At the HSE06 level, HgCrO4 [Cmcm] shows a calculated E<sub>g</sub>^dir of 2.74 eV, a calculated SOC-corrected band gap of 2.70 eV and a calculated direct gap E<sub>g</sub>,dir with spin-orbit coupling included of 2.70 eV.

At the r²SCAN+rVV10 level, LuOCl [R-3m, no. 166] shows a calculated E<sub>g</sub>^dir of 5.31 eV.

According to HSE06, Mn<sub>2</sub>O(PO<sub>4</sub>) [C2/c, no. 15] has a calculated E<sub>g</sub>^dir of 2.10 eV.

According to HSE06, Mg<sub>2</sub>MnF<sub>6</sub> [P4<sub>2</sub>/mnm, no. 136] has a calculated E<sub>g</sub>^dir of 5.78 eV.